{"formula": "TiVMoPt", "sg": "F-43m", "xc": "MACE-MPA-0 (machine-learned potential)", "ΔE_f [eV per atom]": -0.46}